First-principles data

When tetragonal intermetallic Pd3Pt2Ag (P4/mmm, tetragonal) is calculated with DFT-r2SCAN, the E_form is -0.04 eV atom⁻¹.
We ran r2SCAN+rVV10 shifted to the HSE06 gap on MgCdZn2Se4 (I-42m) and found that its RI (long-wavelength limit) is 2.37, its ε∞ is 5.62, its refractive index at 589 nm is 2.54, its long-wavelength refractive-index anisotropy is 0.004, its birefringence at 589 nm is 0.009 and its direct absorption edge (α = 1 μm⁻¹) is 2.47 eV.
When tetragonal Se4 Si1 Y5 (I4/m, tetragonal) is calculated with DFT-r2SCAN, the compression modulus is 79 GPa.
We ran r2SCAN shifted to the HSE06 gap on LuTiO3Br (C2/m) and found that its direct absorption edge (α = 1 μm⁻¹) is 4.19 eV, its calculated offset of the absorption onset above the band gap is 0.03 eV, its direct absorption edge (α = 10 μm⁻¹) is 4.93 eV, its direct absorption coefficient at 589 nm is 0.00 per μm and its ideal solar cell efficiency for a 0.5 μm thick absorber with direct absorption only is 0.0 %.